Computed values

[DFT-r2SCAN] lithium yttrium sulfide (LiYS2) (I41/amd), neutral yttrium vacancy defect, supercell of 32 atoms (remark: doubtful: the moment doesn't fit the electron count, so bands are partly filled on this k-mesh): total magnetic moment per cell = 2.644 Bohr magnetons, maximum atom-resolved spin moment = 0.532 Bohr magnetons
[TASK] Ruddlesden-Popper Ba2SnO4 (I4/mmm), Ru substituting for Sn, 1 in 5: total magnetic moment per cell = 2 Bohr magnetons, maximum atom-resolved spin moment = 1.509 Bohr magnetons
[r2SCAN+D3(BJ)] cadmium tin arsenide (CdSnAs2) (P-4m2), neutral cadmium vacancy defect, supercell of 32 atoms (remark: doubtful): total magnetic moment per cell = 0.173 Bohr magnetons, maximum atom-resolved spin moment = 0.018 Bohr magnetons
[HISS] HfZr3VN5 (I4mm), neutral Zr vacancy (site 2 of 3), 50-atom cell (remark: not the ground state): total magnetic moment per cell = 13.37 Bohr magnetons, maximum atom-resolved spin moment = 2.236 Bohr magnetons
[WC] Al7NAs6 (R3), neutral arsenic interstitial, supercell of 42 atoms (remark: doubtful): total magnetic moment per cell = 0.079 Bohr magnetons, maximum atom-resolved spin moment = 0.023 Bohr magnetons
[DFT-r2SCAN] KAt (Fm-3m), neutral potassium vacancy defect, supercell of 32 atoms: total magnetic moment per cell = 0.911 Bohr magnetons, maximum atom-resolved spin moment = 0.092 Bohr magnetons
[DFT-PBEsol] strontium aluminum niobium oxide (Sr2AlNbO6) (Fm-3m), beryllium substituting for aluminum, sublattice concentration 1/4 (remark: doubtful): total magnetic moment per cell = 0.144 Bohr magnetons, maximum atom-resolved spin moment = 0.012 Bohr magnetons
[DFT-r2SCAN] monoclinic Y2O3, lead substituting for yttrium (site 2 of 3), sublattice concentration 1/12: total magnetic moment per cell = 1 Bohr magnetons, maximum atom-resolved spin moment = 0.180 Bohr magnetons
[AK13] ordered Hf0.25Zr0.75O2 (I-42m), neutral lithium interstitial, supercell of 24 atoms: total magnetic moment per cell = 1 Bohr magnetons, maximum atom-resolved spin moment = 0.192 Bohr magnetons, 50th-percentile optical transition energy = 5.708 eV
[DFT (LDA)] MoO3-II (P21/m), zinc substituting for molybdenum, 25% Zn substitution: total magnetic moment per cell = 4 Bohr magnetons, maximum atom-resolved spin moment = 1.592 Bohr magnetons
[Hartree-Fock] LaB3O6 (C2/c), H substituting for O (site 1 of 3), 1 in 36: total magnetic moment per cell = 1 Bohr magnetons, maximum atom-resolved spin moment = 0.160 Bohr magnetons
[r2SCAN+rVV10] indium telluride (In2Te5) (P1), carbon substituting for indium (site 2 of 2), sublattice concentration 1/8 (remark: doubtful): total magnetic moment per cell = 0.333 Bohr magnetons, maximum atom-resolved spin moment = 0.049 Bohr magnetons
[DFT-r2SCAN] magnesium mercury zinc sulfide (MgHgZnS3) (P3m1), indium substituting for mercury (site 2 of 2), sublattice concentration 1/8 (remark: doubtful: the moment doesn't fit the electron count, so bands are partly filled on this k-mesh): total magnetic moment per cell = 0.652 Bohr magnetons, maximum atom-resolved spin moment = 0.037 Bohr magnetons
[PBEsol+D3(BJ)] calcium magnesium sulfide (Ca2MgS3) (P-3m1), antimony substituting for magnesium, sublattice concentration 1/4 (remark: doubtful: the moment doesn't fit the electron count, so bands are partly filled on this k-mesh): total magnetic moment per cell = 0.610 Bohr magnetons, maximum atom-resolved spin moment = 0.115 Bohr magnetons
[MS1] InGa6P5As2 (R3m), neutral gallium vacancy defect (site 3 of 6), supercell of 42 atoms (remark: doubtful: the moment doesn't fit the electron count, so bands are partly filled on this k-mesh): total magnetic moment per cell = 0.625 Bohr magnetons, maximum atom-resolved spin moment = 0.065 Bohr magnetons
[DFT-PBEsol] beta-Al2TiO5 (Cmcm), palladium substituting for aluminum, 25% Pd substitution: total magnetic moment per cell = 1 Bohr magnetons, maximum atom-resolved spin moment = 0.513 Bohr magnetons
[DFT-r2SCAN] BiSbSeTe2, Sn substituting for Sb in a sheet, 1 in 7: total magnetic moment per cell = 1 Bohr magnetons, maximum atom-resolved spin moment = 0.158 Bohr magnetons
[DFT-PBEsol] barium zinc rhenium oxide (Ba2ZnReO6) (Fm-3m), neutral oxygen vacancy defect, supercell of 40 atoms: total magnetic moment per cell = 6 Bohr magnetons, maximum atom-resolved spin moment = 0.907 Bohr magnetons
[DFT (LDA)] In6P4AsSb (P3m1), neutral antimony antisite on the indium site (site 5 of 6), supercell of 36 atoms (remark: doubtful): total magnetic moment per cell = 0.000 Bohr magnetons
[r2SCAN+D3(BJ)] scandium indium gallium nitride (ScIn3GaN5) (R3m), neutral nitrogen vacancy defect (next to 3 In and 1 Sc), supercell of 30 atoms (remark: doubtful: the moment doesn't fit the electron count, so bands are partly filled on this k-mesh): total magnetic moment per cell = 0.875 Bohr magnetons, maximum atom-resolved spin moment = 0.081 Bohr magnetons
[HISS] VBr2I (Cmcm), chlorine substituting for bromine, sublattice concentration 1/16: total magnetic moment per cell = 16 Bohr magnetons, maximum atom-resolved spin moment = 1.942 Bohr magnetons
[DFT-PBEsol] indium gallium aluminum phosphide (InGa2Al5P8) (Pm), neutral phosphorus vacancy defect (site 6 of 8), supercell of 32 atoms (remark: doubtful: the moment doesn't fit the electron count, so bands are partly filled on this k-mesh): total magnetic moment per cell = 0.778 Bohr magnetons, maximum atom-resolved spin moment = 0.065 Bohr magnetons
[AM05] SrAsH (R3m), neutral hydrogen vacancy defect, supercell of 48 atoms (remark: doubtful): total magnetic moment per cell = 0.498 Bohr magnetons, maximum atom-resolved spin moment = 0.221 Bohr magnetons
[DFT (LDA)] MgC2 (P42/mnm), Cu substituting for Mg, 1 in 16: total magnetic moment per cell = 0.998 Bohr magnetons, maximum atom-resolved spin moment = 0.449 Bohr magnetons
[DFT (LDA)] HfP2S6 (Fdd2), tellurium substituting for phosphorus, sublattice concentration 1/8: total magnetic moment per cell = 0.997 Bohr magnetons, maximum atom-resolved spin moment = 0.133 Bohr magnetons
[DFT-r2SCAN] MnSn2O2Cl2, tellurium substituting for chlorine in a sheet, sublattice concentration 1/10 (remark: not the ground state): total magnetic moment per cell = 24 Bohr magnetons, maximum atom-resolved spin moment = 4.331 Bohr magnetons
[TPSS] MgV3O4F4 (Pm), neutral vanadium vacancy defect (next to 6 O), supercell of 24 atoms: total magnetic moment per cell = 5 Bohr magnetons, maximum atom-resolved spin moment = 1.446 Bohr magnetons
[r2SCAN+D3(BJ)] MgGeP2 (I-42d), silver substituting for magnesium, sublattice concentration 1/10: total magnetic moment per cell = 0.919 Bohr magnetons, maximum atom-resolved spin moment = 0.122 Bohr magnetons
[DFT-r2SCAN] calcium chromium fluoride (CaCrF5) (C2/m), manganese substituting for chromium (site 1 of 2), sublattice concentration 1/4: total magnetic moment per cell = 1 Bohr magnetons, maximum atom-resolved spin moment = 3.711 Bohr magnetons
[DFT (LDA)] willemite-II Si3N4, neutral silicon vacancy defect, supercell of 28 atoms: total magnetic moment per cell = 4 Bohr magnetons, maximum atom-resolved spin moment = 0.517 Bohr magnetons
[r2SCAN+rVV10] Bi2OS2 (Cmc21), tin substituting for bismuth (3-fold site), sublattice concentration 1/12: total magnetic moment per cell = 1 Bohr magnetons, maximum atom-resolved spin moment = 0.129 Bohr magnetons
[DFT-r2SCAN] Ni2VPO7 (Cm), neutral O vacancy (site 1 of 5), 33-atom cell (remark: doubtful): total magnetic moment per cell = 10 Bohr magnetons, maximum atom-resolved spin moment = 1.662 Bohr magnetons